DFT results

Within DFT-r2SCAN, BaCeN2 (Cm) is found to have a magnetic moment per atom of 0.00 μB per atom. Hf2ON2 (P1) was studied in DFT-HSE06, where its magnetic moment per atom equals 0.00 μB per atom. Al5VTi2B16 (P6/mmm, No. 191) was studied in DFT-r2SCAN, where its magnetic moment per atom equals 0.00 μB per atom. Within r2SCAN+rVV10, Mo3Bi2Te3 (P21/m, No. 11) is found to have a magnetic moment per atom of 0.00 μB per atom. Ag3CuMg4Sb4 (I-4c2, No. 120) was studied in r2SCAN+rVV10, where its magnetic moment per atom equals 0.00 μB per atom. Within r2SCAN+rVV10, BiAu2Sr4Sb (P4/mmm, No. 123) is found to have a magnetic moment per atom of 0.00 μB per atom. Sc20Zr7N26 (R-3m) was studied in DFT-r2SCAN, where its magnetic moment per atom equals 0.00 μB per atom. Within DFT-r2SCAN, NaSrMg (Imma) is found to have a magnetic moment per atom of 0.00 μB per atom. Within B3LYP, Al3AuPd2Ti3Li2 (Imm2, No. 44) is found to have a magnetic moment per atom of 0.00 μB per atom. Within r2SCAN+rVV10, Cs5InPb8 (R-3m) is found to have a magnetic moment per atom of 0.00 μB per atom. Within DFT-r2SCAN, tetragonal caesium azide is found to have a magnetic moment per atom of 0.00 μB per atom. Within DFT-r2SCAN, BiSn4PTe4 (I4) is found to have a magnetic moment per atom of 0.00 μB per atom. Within DFT-r2SCAN, ordered Ge0.5Si0.5C (P-4m2, No. 115) is found to have a magnetic moment per atom of 0.00 μB per atom. Within r2SCAN+rVV10, Ag3Rb6O2 (P321, No. 150) is found to have a magnetic moment per atom of 0.00 μB per atom. Within r2SCAN+U, orthorhombic copper metagermanate is found to have a magnetic moment per atom of 0.00 μB per atom. Within DFT-r2SCAN, Cd15Nd4S21 (Cm, No. 8) (remark: 4f moments left out) is found to have a magnetic moment per atom of 0.00 μB per atom. Al4LaNaSi4 (P-3m1, No. 164) was studied in DFT-r2SCAN, where its magnetic moment per atom equals 0.00 μB per atom. Bi3Pb (R-3m, No. 166) was studied in r2SCAN+D4, where its magnetic moment per atom equals 0.00 μB per atom. Within DFT-r2SCAN, Ruddlesden–Popper V2Sr3O7 (remark: the magnetic order is undecided) is found to have a magnetic moment per atom of 0.17 μB per atom. ordered Mg0.125Zn0.875O (P3m1, No. 156) was studied in DFT-HSE06, where its magnetic moment per atom equals 0.00 μB per atom. Within DFT-r2SCAN, Mn2AsTe (P-6m2) is found to have a magnetic moment per atom of 0.00 μB per atom. Within r2SCAN+rVV10, CdHgAsI (Pna21, No. 33) is found to have a magnetic moment per atom of 0.00 μB per atom. Mn3Li5As4 (P-43m, No. 215) was studied in DFT-r2SCAN, where its magnetic moment per atom equals 0.00 μB per atom. Cu2In2TiS4 (P42/mcm) was studied in r2SCAN+rVV10, where its magnetic moment per atom equals 0.00 μB per atom. Within r2SCAN+rVV10, trifluoramine (P-3, No. 147) is found to have a magnetic moment per atom of 0.00 μB per atom. Within DFT-r2SCAN, Co9Fe3Si4 (Cmmm, No. 65) is found to have a magnetic moment per atom of 1.31 μB per atom. Within DFT-PBEsol, Al3Zn3Ti2 (Pmmm, No. 47) is found to have a magnetic moment per atom of 0.00 μB per atom. Within DFT-r2SCAN, Cu2MgTe2 (P-3m1) is found to have a magnetic moment per atom of 0.00 μB per atom. Within DFT-HSE06, aluminum orthotantalate (I41md, No. 109) is found to have a magnetic moment per atom of 0.00 μB per atom. Within DFT-r2SCAN, Al4SrC2N2 (P42/m, No. 84) is found to have a magnetic moment per atom of 0.00 μB per atom. Within r2SCAN+U, TiKO2 (I-42d, No. 122) is found to have a magnetic moment per atom of 0.00 μB per atom. Within DFT-r2SCAN, Sn2SbTe (R-3m) is found to have a magnetic moment per atom of 0.00 μB per atom.